Calculated properties

rhodium silicide (RhSi) (#62), phosphorus trapped by the silicon vacancy, P adjacent to 6 Rh and 2 Si, including the cost of creating the vacancy, PH3 as P source with H2 as by-product, elemental reservoir for the removed Si; DFT-r2SCAN (remark: not checked against measurements); E_sol (no ZPE): 0.19 eV; zero-point-corrected energy of solution ΔE_sol: 0.01 eV
Al1 Sc1 (#221), Sc-site Pt, chemical potentials bounded by the elemental phases or spontaneous vacancy formation, competing compounds not considered; optB86b-vdW on r2SCAN geometries (remark: not checked against measurements; may not be converged with the cell's size); solution energy of Pt under Sc-rich conditions, relative to bulk Pt: -0.65 eV; solution energy of Pt under Al-rich conditions, relative to bulk Pt: -1.60 eV
Mo_i in amorphous MgSiO3, net charge +3, Fermi energy at midgap, cell average over ground-state sites; HSE06 on r2SCAN geometries (remark: not checked against measurements; a learned potential made the glass); solution energy with a gas-phase Mo atom as reference: -3.25 eV
extra Ir atom in phosphosilicate glass with one P to eight Si, net charge +2, Fermi energy at midgap, cell average over ground-state sites; DD-PBE0 on r2SCAN geometries (remark: not checked against measurements; the glass is a bond-switching model); solution energy with a gas-phase Ir atom as reference: -0.98 eV
Pt_i in amorphous Ni50Ta50, seeded in the largest open-volume sites and relaxed, site-averaged; RPBE on r2SCAN geometries (remark: not checked against measurements; a learned potential made the glass); incorporation energy with respect to bulk Pt: -0.52 eV; solution energy at the transition state of the lowest-barrier hop (bulk Pt reference): 1.03 eV
Al1 Mo3 (#223), Mo-site Ni, chemical potentials bounded by the elemental phases or spontaneous vacancy formation, competing compounds not considered; RPBE on r2SCAN geometries (remark: not checked against measurements); solution energy of Ni under Mo-rich conditions, relative to bulk Ni: 1.04 eV; solution energy of Ni under Al-rich conditions, relative to bulk Ni: 0.73 eV
Ru1 Ti1 (#221), Ru-site Re; optB86b-vdW on r2SCAN geometries (remark: not checked against measurements); solution energy of Re relative to bulk Re and bulk Ru: 0.41 eV
TiSi2 (Cmcm), La on Si's site, the lowest of the inequivalent sites, rich limits set by the pure elements or spontaneous vacancies, ignoring other compounds; optB86b-vdW on r2SCAN geometries (remark: not checked against measurements); solution energy of La under Ti-rich conditions, relative to bulk La: 2.74 eV; solution energy of La under Si-rich conditions, relative to bulk La: 3.59 eV